Computed values

formula & space group & system & theory & remark & result \\
\hline
α-cristobalite SiO$_{2}$(101) with a single-silanol surface concentration of 4.9 × 10¹⁴ cm⁻² & - & reaction O-WF4(OH)* + H2O → O-WF3(OH)2* + HF (co-reactant's ligand exchange; following O-H* + WF6 → O-WF5* + HF and then O-WF5* + H2O → O-WF4(OH)* + HF; the grafted W is bonded to one O of the surface), 1.63 nm² supercell & transition-state theory on RPBE//r2SCAN+rVV10 & r2SCAN+rVV10 missed its lab check on barriers & log10 of the reaction rate per free site (s⁻¹) from the gas phase at 1 Torr and 100 °C -11.3; log10 of the reaction rate per free site (s⁻¹) from the gas phase at 1 Torr and 200 °C -8.6; log10 of the reaction rate per free site (s⁻¹) from the gas phase at 1 Torr and 300 °C -6.9; log10 of the reaction rate per free site (s⁻¹) from the gas phase at 1 Torr and 400 °C -5.7; log_10 k(100 °C) for barrier crossing by the adsorbed reactant (k in s⁻¹) -4.8; log_10 k(200 °C) for barrier crossing by the adsorbed reactant (k in s⁻¹) -1.1 \\
zinc-blende ZnSe & No. 216 & O in an interstitial position (O$_\text{i}$) & r²SCAN & the spin is unsure; a lower state may be missing & number of unpaired electrons (q = +1) 1; number of unpaired electrons (q = 0) 0.0; number of unpaired electrons (q = -2) 0.0; μ_O in the PAW sphere at defect charge state q = +1 0.13 μ_B \\
anatase TiO$_{2}$:In,Mo (2 In and 1 Mo at Ti sites, 16-formula-unit cell) & - & lowest in energy of the arrangements tried, relaxed to σ$_{ij}$ = 0, P-4m2 space group, ideal anatase frame with a ≤ b, one domain, fixed-strain response at 0 K & LDA & the same calculation in r2SCAN+rVV10 missed its lab check; a very soft mode makes the permittivity uncertain along one axis; functionals disagree over twofold along one direction; functionals disagree on whether it's polar & smallest principal value of the zero-frequency dielectric tensor 22.6; second-largest eigenvalue of the total (electronic + ionic) dielectric tensor 373; maximum principal static relative permittivity 373 \\
ZB GaAs & - & vacant As site adjacent to a B substitutional on Ga (Va$_\text{As}$–B$_\text{Ga}$), net spin moment: 0 μB for charge +3, 1 μB for charge +2 & r²SCAN & one charge is never the lowest (negative U); this method missed its lab check & charge-state transition level (+3/+2) referenced to the VBM 0.05 eV; charge-state transition level (+3/+2) under the CBM 0.91 eV \\
Sb$_{2}$Te$_{3}$ & - & Sb PKA, tetradymite, 6 × Te coordination, 140-atom box at 0 K, r2SCAN+rVV10 equilibrium lattice, recoil about 3° off [10-10] and 42° off a bond, impact parameter 2.1 Å to the Te atom 2.4 Å downstream, one 9.95 eV trajectory & r2SCAN molecular dynamics & - & time at which the potential energy reaches its maximum 282.9 fs; displacement of the primary knock-on atom from its lattice site at maximum potential energy 3.34 Å; minimum Sb–Sb pair separation r$_{min}$ attained in the simulation box 2.74 Å; minimum Sb–Te distance reached in the cell 2.40 Å; minimum Te–Te pair separation r$_{min}$ attained in the simulation box 3.02 Å \\
amorphous In-Ga oxide (In:Ga = 1:1) & - & O atom (bonded to 2 In and 1 Ga at 1.81 to 2.18 Å), defect-free, quenched sample 7 & LAK on r2SCAN geometries & such values missed their lab check; a learned potential made the glass & C_Q (e²qQ/h) of ¹⁷O 6.15 MHz \\
Al$_{7}$BN$_{8}$ & No. 8 & Na in an interstitial position (Na$_\text{i}$), alloy with ordered site occupancies & HSE06 & this charge state isn't settled & shortest Na–N bond length, q = -3 2.03 Å \\
gas-phase ligand-exchange reaction SiH(OCH$_{3}$)$_{3}$ + BH$_{3}$ → SiH$_{2}$(OCH$_{3}$)$_{2}$ + BH$_{2}$OCH$_{3}$ & - & - & ωB97M-V//ωB97X-D3(BJ) & - & κ$_{Eck}$ at 100 °C for the highest-lying TS 1; κ$_{Eck}$ at 200 °C for the highest-lying TS 1; κ$_{Eck}$ at 300 °C for the highest-lying TS 1; κ$_{Eck}$ at 400 °C for the highest-lying TS 1 \\
the reaction Ru(PhEt)(chd)* + O* → Ru(cyclo[CH2CHCHCHCHCH])(PhEt)* + OH* on Ru(10-15) precovered with 5.9 O per nm² & - & 1.69 nm² cell, PhEt: ethylbenzene, chd: 1,3-cyclohexadiene & rev-vdW-DF2 & this method missed its lab check on clean surfaces' barriers; a bond is so stretched that an adsorbate may be little more than its pieces; the layer rearranges into a higher form than its reference, and a lower one may exist; the barrier may be far too high, as the path may not begin at the reactant's lowest pose; the search may have missed a lower arrangement of the layer; a lower path, on which other bonds change too, may exist; only an estimate, as no saddle converged & activation energy relative to the separately adsorbed reactants 1.31 eV \\
rearranged form of bare monoclinic HfO2(001), then modified (O replaced by 2 F: 11.4 per nm²) & - & recoil ejection of HfF from the surface, kick along the outward normal to the group HfF as a whole with ligands that it shared with its neighbours, which has 3 Hf-O, 3 Hf-F and 1 F-Hf bonds to the surface and whose Hf lies 1.41 Å below the highest atom, 1.06 nm² cell at 0 K, one trajectory after a recoil of 22.13 eV, the departing fragment being the kicked atoms with any ligands that hung on them, less any that have broken away & r2SCAN molecular dynamics & may be off, as the trajectory didn't conserve energy well & fragment magnetic moment from atomic-sphere integration, t = 313.66 fs 0.00 μ_B; fragment magnetic moment from atomic-sphere integration, t = 351 fs 0.00 μ_B \\
gaseous YCl2(OMe) & - & name: dichloro(methoxo)yttrium & binary-encounter-Bethe (BEB) theory on G0W0 levels//ωB97X-D3(BJ) & not checked against measurements & electron-impact TICS at 100 eV 15.7 Å²; electron-impact TICS at 200 eV 12.3 Å²; electron-impact TICS at 500 eV 7.19 Å²; electron-impact TICS at 1000 eV 4.34 Å² \\
Ta$_{4}$N$_{3}$ & No. 139 & migration of the Cu interstitial, vacancy-ordered B1 superstructure & optB86b-vdW on r2SCAN geometries & not checked against measurements; a lower path may be missing & activation energy for migration within the (001) plane 4.26 eV; upper bound on the barrier to 3D long-range migration, E$_{m}$ 4.61 eV; solution energy at the highest saddle point, relative to bulk Cu 7.44 eV \\
amorphous indium gallium zinc oxide with an atomic ratio of In:Ga:Zn = 5:1:6 & - & O atom (bonded to 1 In and 3 Zn at 1.92 to 2.18 Å), defect-free quenched configuration #6 & LAK on r2SCAN geometries & such values missed their lab check; a learned potential made the glass & C_Q (e²qQ/h) of ¹⁷O -1.58 MHz \\
Ge & Fd-3m & Ni on Ge's site at the 90° Shockley partial, Burgers vector 1/6⟨112⟩, line along ⟨110⟩, glide plane (111), core structure: glide set, with the single-period reconstruction, one defect per 16.1 Å of line & HSE06 on r2SCAN geometries & the same calculation in r2SCAN missed its lab check in Si; the clean core has a lower form, which was corrected for; an electronic state is unsure & binding energy to the dislocation in charge state -1 (positive = attractive) 1.29 eV; binding energy to the dislocation in charge state 0 (positive = attractive) 1.38 eV \\
α-BeO & - & migration of the S interstitial, path: the lowest for long-range travel along one line, charge +2 & r²SCAN & a rival form or path lies close; not checked against measurements & minimum eigenvalue of ΔP$_{ij}$ = P$_{ij}$(saddle) − ⟨P$_{ij}$(ground state)⟩, averaged over orientations, P being the elastic dipole tensor (positive for expansion) -5.3 eV; intermediate principal component of the activation elastic dipole, saddle point minus orientation-averaged ground state (positive if it expands the crystal) 3.0 eV; largest principal value of the saddle-point elastic dipole tensor relative to the orientationally averaged ground-state dipole tensor (positive for lattice expansion) 9.4 eV \\
ZrO$_{2}$ in the polar orthorhombic (Pca2₁) phase with anion-site N (3.12%) and compensating vacancies on 1.56% of the O sites & - & Zr$_{32}$O$_{61}$N$_{2}$ supercell in its lowest-energy orientation, clamped to the 0% biaxially strained (001) plane of the polar phase & r2SCAN+rVV10 & - & effective coordination number (ECN) of Zr 6.7; mean bond length at Zr sites 2.146 Å; effective coordination number (ECN) of O 3.4; mean bond length at O sites 2.146 Å; effective coordination number (ECN) of N 3.8; mean bond length at N sites 2.138 Å \\